DFT results

1. AsBeGaTe (R3m): r²SCAN bulk modulus 65 GPa
2. InSb2Se3S3 (Cm): r2SCAN+rVV10 density 5.14 g/cm³, energy above competing phases 84 meV/atom, cohesive energy 3.15 eV/atom, states at Fermi level 0.25 per eV per atom